Simulation summary

RPBE predicts that orthorhombic CuPF4 (space group Cmmm) (12 GPa) has a net spin moment of 0.02 μ_B/atom.
DFT-LDA predicts that tetragonal Sc2V2GeSi (space group P4mm) (under uniaxial strain of +2% in the [100] direction, other dimensions fixed) has a net spin moment of 0.00 μ_B/atom.
DFT-LDA gives trigonal intermetallic TaCo4Al (space group P-3m1) (FM spin arrangement) a net spin moment of 0.26 μ_B/atom.
GGA-PBE predicts that orthorhombic intermetallic MnFe3Co2Ni2 (space group Fmmm) has a net spin moment of 2.05 μ_B/atom.
WC predicts that RuOs (space group Cmmm) (on the lattice of RuFe) has a net spin moment of 0.00 μ_B/atom.
GGA-PBE gives rhombohedral tantalum vanadium molybdenum oxide TaV2MoO6 (space group R3) a net spin moment of 0.31 μ_B/atom.
vdW-DF-cx gives Pb2TiRuO6 (space group Pmm2) (+1.6% biaxial strain in the (001) plane, other dimensions held) a net spin moment of 0.06 μ_B/atom.
r²SCAN gives Li5FeNi4O10 (space group R-3m) a net spin moment of 0.45 μ_B/atom.